{"compound": "intergranular diffusion of Al along the Σ9 (221)[1-10] symmetric tilt boundary in fcc Rh", "method": "r2SCAN", "remark": "this method missed its lab check", "energy of the segregated solute minus that at its most stable site in bulk Rh [eV]": -0.09}
{"compound": "hydroxylated monoclinic HfO2(-111), with 2.3 terminal OH and 2.3 bridging OH per nm²", "system": "reaction Cr(CO)6 → Cr(CO)5* + CO (neutral ligand's displacement), 1.31 nm² cell", "method": "RPBE//r²SCAN+rVV10", "remark": "not checked against measurements; the barrier may be largely the molecule's release from another site", "ETS − E(separated reactants) [eV]": 2.06, "activation energy of the reverse reaction starting from the adsorbed products [eV]": 0.72}
{"compound": "OH-terminated amorphous InGaZnO4 (6.9 OH nm⁻²)", "system": "N atom (in C8H19N2Ta; bonded to C and Ta) of the adsorbed product of the step O-H* + O-Ta(NtBu)(NEt2)2* → (O)2Ta(NtBu)(NEt2)* + HNEt2 (earlier: Ta(NtBu)(NEt2)3 binds at O-H and loses NEt2 as HNEt2), θ = 0.86 nm⁻²", "method": "PBEsol ΔSCF on r²SCAN+rVV10 geometries", "remark": "its lab check passed, but had no case like this; one small patch, and a learned potential made the glass; the surface is metastable, as it has a lower form; the product may have lower forms", "binding energy Eb of the nitrogen 1s level with respect to the vacuum level of the surface without adsorbates (calibrated to one measured line) [eV]": 400.98}
{"compound": "amorphous In-Ga-Zn-O (In:Ga:Zn = 2:1:3)", "system": "Zn atom (bonded to 4 O at 1.99 to 2.05 Å), pristine, quenched model 5", "method": "HSE06 on r²SCAN geometries", "remark": "such values missed their lab check; a learned potential made the glass", "zinc-67 quadrupolar coupling C_Q [MHz]": 17.4}
{"compound": "MoF6/hexagonal La2O3(0001) (clean)", "system": "coverage 0.83 per nm², reacted: split into MoOF5 (with O from the surface, on La) and F (on La), 1 Mo-F bond opened", "method": "RPBE-D3//r²SCAN+rVV10", "remark": "not checked against measurements; other products may be lower", "adsorption energy of the reacted state relative to the gas-phase molecule (negative if exothermic) [eV]": -3.42}
{"compound": "Zr", "space_group": "P63/mmc", "system": "Hf migration by the vacancy mechanism, on Zr's site, paired with a vacancy of Zr", "method": "RPBE on r²SCAN geometries", "remark": "not checked against measurements", "migration barrier within the (001) plane [eV]": 0.85, "upper bound on the migration barrier for three-dimensional diffusion [eV]": 0.93, "E_saddle,max (solute hops) − E_min (solute–vacancy pair) [eV]": 0.85, "solute–vacancy binding enthalpy at 0 K (positive when the pair is bound) [eV]": 0.01}
{"compound": "β-Si3N4(0001) with 6.0 NH2 and 6.0 NH per nm²", "system": "etch step (*N)2(*NH)Ge(NH2) + HF(g) + H2O(g) → (*N)2(*NH)GeF + H2O(g) + NH3(g) (HF replacing NH2, with H2O as the proton's relay; Ge in place of the reacting Si atom), 1.50 nm² cell", "method": "rev-vdW-DF2//r²SCAN+rVV10", "remark": "not checked against measurements", "E_coads (both molecules before reaction, negative when bound) [eV]": -1.43}
{"compound": "α-quartz SiO2(0001) with 9.7 F per nm², after replacing 4.2 O per nm² by 2 F each", "system": "reaction O(surface) + F2(g) → 2 F(surface) + 1/2 O2(g), 1.44 nm² supercell", "method": "rev-vdW-DF2//r²SCAN+rVV10", "remark": "not checked against measurements", "ΔEr averaged over coverage from 0 to this value [eV]": -3.73}
{"compound": "beta-gallia", "system": "Li–vacancy complex (Li_Ga–v_O), with the Ga site 4-coordinated by O (⟨d⟩ = 1.84 Å) and the O site 3-coordinated by Ga (⟨d⟩ = 1.91 Å), net spin moment 1 μ_B at q = +1, 0 μ_B at q = 0", "method": "r2SCAN", "remark": "from an extrapolated curve; such barriers missed their lab check, and real ones can be far lower", "ΔEb for e⁻ capture (Marcus), initial charge state +1 [eV]": 0.92}
{"compound": "amorphous Si2N2O with 1.7 NH2, 3.4 OH and 3.4 NH per nm²", "system": "reaction NH2* + H2O → OH* + NH3 (surface group's replacement), cell area 1.18 nm²", "method": "RPBE//r²SCAN+rVV10", "remark": "not checked against measurements; its edge-sharing tetrahedra may be unusually reactive; one patch of a glass that a learned potential made", "forward barrier from the adsorbed state [eV]": 1.25, "barrier height measured from the separated reactants [eV]": 0.97, "Ea,rev (from adsorbed products) [eV]": 0.70}
{"compound": "SiO2/Si(001) (model 4)", "system": "O atom (bonded to 2 Si at 1.63 to 1.64 Å with an angle of 130°; 2.0 Å from the defect's centre; 2.4 Å into the amorphous SiO2 from the interface) at a Si dangling bond (backed by three O) with added F (charge 0; 4.0 Å into the amorphous SiO2 from the interface) in a stack", "method": "PBEsol ΔSCF on HSE06 geometries", "remark": "atoms' shifts narrowly missed their lab check; one small model of the interface", "O 1s binding energy shift with respect to the same atom without the defect [eV]": 0.28, "initial-state part of the defect-induced O 1s BE shift (same atom, with vs. without the defect) [eV]": 0.18, "core-hole screening contribution to the O 1s shift with respect to the same atom in the absence of the defect [eV]": 0.10}
{"compound": "shorted capacitor of polar (Pca21) Hf0.5Zr0.5O2 (001) on Ti-ended TiN(111) and under Nb-ended NbN(111)", "system": "8 cation planes thick, ordered alloy, rock-salt TiN and rock-salt NbN strained to fit the film, abrupt single-domain model, polarization counted from cubic fluorite, polarized away from the top interface, at the interface that the polarization points away from", "method": "r²SCAN+rVV10", "remark": "not checked against measurements; an electrode reconstructed; the film became distorted at an interface", "surface density of contacts between the film's Hf and the electrode's Nb [per nm²]": 11.4, "closest Hf(film)···Nb(electrode) contact [Å]": 2.98, "mean separation of film Hf and electrode Nb atoms in contact across the interface [Å]": 3.40}
{"compound": "cubic yttrium(III) oxide", "space_group": "Ia-3", "system": "Fe substitutional on Y (Fe_Y), energetically preferred configuration in each charge state", "method": "DD-r²SCAN", "remark": "the supercell may bias an open shell's anisotropy; not checked against measurements", "lowest of the three principal elastic dipole components, charge -1, Fermi level pinned to the VBM (positive = lattice dilation) [eV]": -6.1, "middle eigenvalue of the elastic dipole tensor, charge state -1, EF at the valence band maximum (positive for lattice expansion) [eV]": -4.8, "most positive principal value of the elastic dipole tensor for charge state -1, Fermi level pinned at the VBM (positive for an expansive defect) [eV]": -2.8}
{"compound": "substrate-free Hf0.5Zr0.5O2 film with a thickness of 6 cation layers, cut parallel to the (111) plane of the polar Pca21 crystal", "system": "polar axis c, Hf and Zr in alternate planes, with 1 × (OH⁻ added on the positive face and H⁺ added on the negative face), doped with 1 Ti for Hf per 45 Å² cell, dopants in the outermost cation layer at the polarization's positive face", "method": "r²SCAN on r²SCAN+rVV10 geometries", "remark": "the same calculation in r2SCAN+rVV10 missed its lab check", "Ti segregation energy relative to the film centre (negative if favourable) [eV per Ti]": -0.376}
{"compound": "cubic BN (F-43m) doped with Ge on 1.56% of the B sites (1.3×10²¹ cm⁻³)", "system": "neutral dopants arranged periodically, cell fixed to the undoped r2SCAN cell", "method": "r2SCAN", "remark": "not checked against measurements", "SOC-induced change in EF − E_CBM (undoped host, rigid-band approximation, same electron concentration) [eV]": 0.000}
{"compound": "cubic molybdenum (Mo)", "space_group": "Im-3m", "system": "F-H complex (off-center substitutional F at the Mo site, interstitial H), pair at 2.66 Å in a cell of 108 lattice sites, bridged by 2 host atoms, 5 Mo in the first shell of F, 4 in that of H", "method": "r2SCAN", "change in relaxation volume upon pair formation [Å3]": 0.1, "maximum displacement d_max of the host atoms [Å]": 0.16, "Bader charge on F [e]": -0.80, "d_min(F-Mo) [Å]": 2.18, "F off-site displacement [Å]": 1.07, "Bader charge on H [e]": -0.52}
{"compound": "GaAl3P4", "space_group": "P-43m", "system": "Si on P's site, an ordered alloy", "method": "DD-RSH-CAM", "remark": "this method missed its lab check", "maximum stable charge state [e]": 1, "lower end of the stable charge-state range [e]": -1}
{"compound": "the reaction Mo(N(CH3)2)4* + H* → Mo(N(CH3)2)3* + HN(CH3)2* on Si-terminated tetragonal MoSi2(112)", "method": "RPBE//rev-vdW-DF2", "remark": "the surface itself rearranges; the barrier may be far too high, as the path may not begin at the reactant's lowest pose; only an estimate, as no saddle converged; further bonds break past the saddle", "activation barrier with respect to the separately adsorbed reactants [eV]": 1.76}
{"compound": "reaction Ru(dmbd)(CO)3* → Ru(dmbd)(CO)2* + CO* on Ru(0001) precovered with 7.5 NH per nm²", "system": "1.59 nm² cell, dmbd: 2,3-dimethylbutadiene", "method": "harmonic transition-state theory on rev-vdW-DF2", "remark": "this method missed its lab check on clean surfaces' barriers; the layer has a lower arrangement that the search missed; may be too fast, as any rise to the separated fragments isn't counted", "log10 γ (reaction probability per gas-phase collision with the surface, no blocking by the layer, 300 °C)": 0.0}
{"compound": "amorphous gallium zinc oxide with an atomic Ga:Zn ratio of 1:5", "system": "O atom (bonded to 1 Ga and 2 Zn; 3.20 Å from the defect) at interstitial H (charge -1; as a hydroxyl; nearest metals Zn at 2.3 Å, Zn at 2.5 Å, Zn at 2.8 Å, Zn at 3.0 Å and Zn at 3.4 Å)", "method": "LAK on r²SCAN geometries", "remark": "such values missed their lab check; a learned potential made the glass; metals trap two of the electrons, and in HSE06 such forms are almost never as stable as charge +1; includes a lasting rearrangement of the glass", "C_Q(¹⁷O) [MHz]": 4.37}
{"compound": "substrate-free Hf0.5Zr0.5O2 film with a thickness of 6 cation layers, cut parallel to the (001) plane of the polar Pca21 crystal", "system": "polar axis c, Hf and Zr in alternate planes, 1×2 cell, with 2 × (OH⁻ added on the positive face and H⁺ added on the negative face), doped with 1 Y for Hf and 1 interstitial H per 53 Å² cell, dopants in the middle layers", "method": "r²SCAN on r²SCAN+rVV10 geometries", "remark": "not checked against measurements; sensitive to the arrangement of H; its sign can depend on which middle layer the dopants took", "doping-induced change in the vacuum level difference (positive polar surface minus negative polar surface) [eV]": 0.20}
{"compound": "TiN(111)/Hf0.5Zr0.5O2 (orthorhombic)/TiN(111) + 5.6 O/nm²", "system": "Hf atom (bonded to 6 O at 2.05 to 2.37 Å and 1 N at 2.09 Å; bonded to the added N; 2.8 Å into the orthorhombic Hf0.5Zr0.5O2 from the electrode's outer plane that the polarization points towards) at interstitial N (1.5 Å outside the electrode's outer plane that the polarization points towards) in a stack", "method": "LAK ΔSCF on r²SCAN geometries", "remark": "atoms' shifts narrowly missed their lab check; one small model of the interface; the oxide has a head-to-head domain wall; includes a wider rearrangement of the stack; a final state screened by an electron from the metal, up to 1 eV under the poorly screened one; the oxide's binding energies are probably too high", "Hf 4f binding-energy shift from gaseous HfF4 (Fermi-level reference for the solid, vacuum-level reference for the gas) [eV]": -8.43}
{"compound": "c-elemental silicon", "system": "Au–Se complex (Au_Si–Se_Si), charge +2, spin 1/2, about Cs symmetry, nucleus: Se with 3 Si at 2.43 Å and 1 Au at 2.71 Å, part of the defect, 4.18 Å from the atom with the most spin", "method": "HSE06", "remark": "the isotropic part lacks core polarization; in a test radical the isotropic part was over 25% off the all-electron value", "isotropic ⁷⁷Se hyperfine coupling constant [MHz]": -16.7, "anisotropic ⁷⁷Se hyperfine coupling constant b (A∥ = a + 2b) [MHz]": 3.19}
{"compound": "4H-carborundum", "system": "complex of a Be substitutional on Si and a vanadium substitutional on Si, 4H phase, S = 1/2 center at the Si h site and Si k site, net charge -2 e, local symmetry close to Cs", "method": "PBEsol on HSE06 geometries", "net unpaired spin on all beryllium atoms combined [electrons]": 0.00, "net unpaired spin on all carbon atoms combined [electrons]": -0.01, "net unpaired spin on all silicon atoms combined [electrons]": 0.10, "net unpaired spin on all vanadium atoms combined [electrons]": 0.92}